a-InGaZnO4 at a low density of 5.24 g/cm³, H atom (neighbours Ga at 1.55 Å (which has 3 O); nearest O at 2.72 and 2.72 Å) at an O vacancy holding one H (charge -1; as H on metal; the missing O was bonded to 2 Ga and 1 Zn; nearest metals Ga at 2.0 Å, Ga at 2.2 Å, In at 2.6 Å, Zn at 2.6 Å and Ga at 3.3 Å); r²SCAN (remark: such values missed their lab check, which had only other elements; a learned potential made the glass; it may ionize in a larger cell; metals trap two of the electrons, and in HSE06 such forms are almost never as stable as charge +1); ²H quadrupolar coupling constant (C_Q) 0.080 MHz; ηQ 0.03